asymmetric high-angle grain boundary in bcc Mo, Σ33 (-2 -13 5)/(-3 -3 2), 33.6°, with interstitial O impurity, position 2 in the MLIP stability order of 90 sites (most stable = 1), coverage of 0.72 solute atoms per nm²
functional: RPBE
remark: not checked against measurements
segregation energy from its most stable site in bulk Mo (negative if bound): -2.43 eV